First-principles data

formula	space group	system	functional	remark	result
loss of one O atom from adsorbed MoO2Br2 to the Mo(321) surface, leaving MoOBr2* and O*, at an aluminum precoverage of 5.4 atoms per nm²	-	surface cell area 1.11 nm²	harmonic transition-state theory on RPBE//rev-vdW-DF2	may be too fast, as any rise to the separated fragments isn't counted	log10 of the reaction probability per gas-surface collision at 300 °C 0.0
amorphous In-Zn oxide (In:Zn = 2:1)	-	O atom (bonded to 3 In and 1 Zn; 3.72 Å from the defect) at interstitial H (charge -1; as a hydroxyl; nearest metals In at 2.4 Å, In at 2.5 Å, Zn at 2.6 Å, In at 2.7 Å and In at 2.8 Å)	r2SCAN meta-GGA	not checked against measurements; a learned potential made the glass; it may ionize in a larger cell; metals trap two of the electrons, and in HSE06 such forms are almost never as stable as charge +1; includes a lasting rearrangement of the glass; without the cell's charged background, about 0.2 eV higher per unit of positive charge; with the core hole its sign may differ	initial-state oxygen 1s core-electron binding energy minus its mean value in the film without defects 0.08 eV; defect-induced initial-state shift in the O 1s binding energy of the same atom -0.01 eV
Ti72W18N10 in the amorphous state	-	melt-and-quench structure, atoms held fixed	PBEsol + Kubo-Greenwood	the same calculation in r2SCAN missed its lab check on glasses; a learned potential made the glass	resistivity at 0 K 151 μΩ·cm
wurtzite aluminium nitride	-	Ta(Al), M_tot = 0 μ_B at q = +2, M_tot = 1 μ_B at q = +1	DD-r2SCAN + one-dimensional multiphonon theory with HSE06 coupling	from an extrapolated curve; other routes probably dominate; such values missed their lab check badly, and real capture can be far faster	electron trapping cross-section at 300 K, direct multiphonon mechanism, trap charge +2 before capture 2.6e-24 cm²
HfO2:Eu (Pca2₁, 12.5% cation-site substitution, 3.12% of O sites vacant for charge balance)	-	stress-free cell, one SQS of composition Hf28Eu4O62, uniform +P to -P reversal, polar ↔ spacer layers	DFT-LDA	not checked against measurements	polarization reversal barrier 49.2 meV per formula unit; energy of the switched state relative to the initial state, with the dopant sites unchanged 48.2 meV per formula unit; spontaneous polarisation along c, taken as half the switched charge 42.6 μC cm⁻²
amorphous In-Zn oxide (In:Zn = 1:2)	-	Zn atom (bonded to 3 O and 1 H; to 4 O without the defect; 1.82 Å from the defect) at an O vacancy holding one H (charge +1; as H on metal; the missing O was bonded to 4 Zn; nearest metals Zn at 1.8 Å, Zn at 1.8 Å, Zn at 2.0 Å, Zn at 2.4 Å and Zn at 3.1 Å)	LAK on r2SCAN geometries	such values missed their lab check; a learned potential made the glass	electric quadrupole interaction constant C_Q(⁶⁷Zn) 21.8 MHz
O-deficient site (V_O) with 2 F added, close to the a-HfO2/a-Al2O3 interface	-	in the amorphous Al2O3, 0.1 Å away from interface 1	r2SCAN meta-GGA	one site in one model; includes a wider rearrangement of the stack; involves a charge at which the stack's own anions bond to each other; its depth differs with its charge; the same calculation in HSE06 missed its lab check	ε(+2/0) − E_VBM, a-HfO2 0.48 eV
P21/c monoclinic phase of Hf0.5Zr0.5O2 with Tb dopants at 6.25% of cation sites and charge-neutralizing O vacancies at 1.56% of sites	-	0 GPa, Hf15Zr15Tb2O63 quasirandom supercell, single configuration	DFT (PBEsol)	not checked against measurements	one third of the trace of the optical dielectric tensor 5.04
CHOH* → CH* + OH* on Al-terminated NiAl(100)	-	-	optB88-vdW//rev-vdW-DF2	not checked against measurements	reaction energy with each species adsorbed separately -2.13 eV
wurtzite GaN	P63mc	Ca on Ga's site, charge +1, spin 1, about Cs symmetry, nucleus: Ca with 4 N at 2.19 to 2.26 Å, part of the defect, 2.26 Å from the atom with the most spin	PBEsol on HSE06 geometries	-	integrated spin magnetization in the atom's Voronoi volume 0.056 electrons
dried a-SiO2 with strained, exposed Si atoms and 1.4 free OH groups per nm²	-	C atom (in C2H6N; bonded to 3 H and N; one of 2 alike) of reacted Ta(NMe2)5 (split into C8H24N4Ta (on O) and C2H6N (on Si)), surface coverage 0.69 nm⁻²	PBEsol ΔSCF on r2SCAN+rVV10 geometries	not checked against measurements; one small patch, and a learned potential made the glass; the surface is metastable, as it has a lower form; other products may be lower	ΔEb C 1s relative to C bonded to 3 H and N in PDMAT vapor 0.86 eV
AlP	F-43m	in shear on (111) along [11-2], other stresses relaxed	HSE06 on r2SCAN geometries	on a coarse k-mesh that may miss the band edges	band gap at the r2SCAN maximum stress 0.00 eV
diamond-cubic germanium	Fd-3m	V(Ge)–Sb(Ge) complex, S = 1/2 center of roughly Cs symmetry in charge state -2, lattice constants from experiment	r2SCAN on HSE06 geometries	probably depends on the cell's size	total spin-up minus spin-down population of the Ge atoms 1.00 electrons; total spin-up minus spin-down population of the Sb atoms 0.00 electrons
the reaction Sc(MeCp)3* → Sc(cyclo[C(CH2)CHCHCHCH])(MeCp)2* + H* on Al/Sc-terminated Al3Sc(111) precovered with 2.5 CH3CH(CH2)CH3 per nm²	-	2.03 nm² cell	harmonic transition-state theory on optB88-vdW//rev-vdW-DF2	the same calculation in rev-vdW-DF2 missed its lab check on clean surfaces' barriers; the surface itself rearranges; the layer rearranges into a higher form than its reference, and a lower one may exist; any barrier to entering the layer is left out; may be too fast, as any rise to the separated fragments isn't counted	log10 γ (reaction probability per gas-phase collision with the surface, no blocking by the layer, 300 °C) -0.6
tetragonal HfSiO4 (hafnium(IV) silicate)	I41/amd	Sb(Hf), M_tot = 1 μ_B at q = -2, M_tot = 0 μ_B at q = -3	HISS	one charge is never the lowest (negative U); a lower electronic state was found; one vibration describes it poorly; such values missed their lab check	Huang–Rhys S of the final charge state -2 after a vertical transition at the geometry of charge state -3 89; effective phonon energy at charge -2, -2/-3 configuration coordinate 31 meV; Huang–Rhys S of the final charge state -3 after a vertical transition at the geometry of charge state -2 29; effective phonon energy at charge -3, -2/-3 configuration coordinate 51 meV; emission FWHM at 0 K for hole capture in charge state -3 0.47 eV
a-GaZnO (Ga:Zn = 1:2)	-	Zn atom (bonded to 4 O; 3.78 Å from the defect) at an O vacancy (charge 0; the missing O was bonded to 1 Ga and 3 Zn; nearest metals Zn at 1.4 Å, Zn at 1.8 Å, Zn at 1.8 Å, Ga at 3.2 Å and Zn at 3.2 Å)	LAK on r2SCAN geometries	such values missed their lab check; a learned potential made the glass; includes a lasting rearrangement of the glass	electric quadrupole interaction constant C_Q(⁶⁷Zn) 10.0 MHz